- homogeneous gas-phase protolytic reaction between RuHF4 and H2 producing RuH2F3 and HF: CCSD(T)//ωB97X-D3(BJ) (remark: the same calculation in ωB97M-V missed its lab check on activation energies; a lower saddle may exist; one step's saddle wasn't found in DFT; its basis overbinds saddles with such heavy atoms, so the barrier is probably too low) relative enthalpy of the transition state at 298 K, quartet path, step 1/2, versus separated reactants 193.7 kJ mol⁻¹